Calculated properties

We ran PBE0-D3(BJ)/SMD//B3LYP-D4 on the aqueous cleavage of the Ge-O bond of Ge(SiH3)3-OH (a cluster model of SiGe) by OH⁻ (3 further explicit waters, etchant at 1 mol/L, associative path) (remark: this method missed its lab check) and found that its ΔG_RC relative to isolated reactants (T = 25 °C) is 5.2 kJ mol⁻¹, its ΔG at 25 °C from the separated reactants to the first transition state (Ge–O bond formation with hydrogen transfer) is 33.2 kJ mol⁻¹, its Gibbs free energy of the intermediate (adduct) relative to the separated reactants at 25 °C is 31.6 kJ mol⁻¹, its Gibbs free energy of TS2 (Ge–O bond cleavage with H transfer) relative to the separated reactants at 25 °C is 32.2 kJ mol⁻¹ and its free energy of the product complex with respect to the isolated reactants at 25 °C is 3.9 kJ mol⁻¹.